DFT results

1. ferroelectric Pca2_1 HfO₂(001) film sandwiched between W(110) electrodes under short-circuit conditions, 8 cation planes thick, bcc W strained to fit the film, abrupt single-domain model, polarization counted from cubic fluorite, with 1/2 O removed for each outermost cation at its top interface, polarized away from the top interface: RPBE on r2SCAN+rVV10 geometries (remark: not checked against measurements; includes any change in the interface's reconstruction) formation energy of the O-deficient interface from the stoichiometric one, referenced to O₂ at 0 K without correction 3.56 eV per O removed
2. shorted metal-ferroelectric-metal structure of Pca2_1 HfO₂(001) with Ti-terminated TiN(111) as top and bottom electrodes, 8 cation planes thick, rock-salt TiN strained to fit the film, abrupt single-domain model, polarization counted from cubic fluorite, with 1/2 O removed for each outermost cation at its top interface, polarized toward the top interface: spin-polarized r2SCAN+rVV10 on geometries relaxed without spin (remark: not checked against measurements; includes any change in the interface's reconstruction) formation energy of the O-deficient interface from the stoichiometric one, referenced to O₂ at 0 K without correction 5.71 eV per O removed